DFT results

Calculations on PuCoC₂ (plutonium cobalt carbide) (Amm2, no. 38) (+0.75% biaxial strain in the (001) plane) with CHGNet 0.3.0 (machine-learned potential) yield a strain-induced change in total energy of 0.606 meV atom⁻¹ and an average of the two in-plane principal stresses (tension taken as positive) of 1.197 GPa.

Calculations on the Cr-Pt-Pd-Ni compound CrPtPdNi (P2/m, no. 10) (+1.6% biaxial strain in the (010) plane, other dimensions held) with SevenNet-l3i5 (machine-learned potential) yield a strain-induced change in total energy of 9.760 meV atom⁻¹ and an average of the two in-plane principal stresses (tension taken as positive) of 6.958 GPa.

With PET-OMat-S (machine-learned potential), we obtain for the Zr-Pt-Ga-Al compound Zr₂Pt₂GaAl (P-6m2, no. 187) (+4.5% shear strain between [1-100] and [0001]) a strain-induced change in total energy of 4.019 meV atom⁻¹ and a shearing stress (τ) of 1.671 GPa.

Calculations on a sheet of NbSe2Cl2 (+1% uniaxial strain in its plane, at right angles to a shortest lattice vector) with DFT (r2SCAN) yield a strain-induced change in total energy of 0.536 meV atom⁻¹ and a uniaxial stress (tension positive) of 0.558 N/m.

With DFT (r2SCAN), we obtain for Zr₃InN (zirconium indium nitride) (Pm-3m, no. 221) (-3% uniaxial strain along [001], other dimensions held) (remark: doubtful) a strain-induced change in total energy of 6.370 meV atom⁻¹.

Calculations on Co₆HfZr₂Si₆ (cobalt hafnium zirconium silicide) (C2/m, no. 12) (+3.6% shear strain between [010] and [001]) with CHGNet 0.3.0 (machine-learned potential) yield a strain-induced change in total energy of 3.472 meV atom⁻¹ and a shearing stress (τ) of 2.361 GPa.

Calculations on zinc-blende HgTe (-3% biaxial strain in the (110) plane) with B1WC yield a strain-induced change in total energy of 14.40 meV atom⁻¹ and an average of the two in-plane principal stresses (tension taken as positive) of -2.197 GPa.

With DFT (PBEsol), we obtain for MgC₂ (magnesium carbide) (P4₂/mnm, no. 136) (+1.5% biaxial strain in the (110) plane, other dimensions held) a strain-induced change in total energy of 3.453 meV atom⁻¹ and an average of the two in-plane principal stresses (tension taken as positive) of 2.905 GPa.